DFT results

crystal; system; method; remark; segregation energy relative to the equivalent site in bulk NiSi (negative if bound), most stable site [eV]
Cu on the Ni site at the (101) twin boundary in MnP-type NiSi; 0.99 solute atoms per nm²; DFT-PBEsol; "not checked against measurements; a lower structure may exist"; -0.45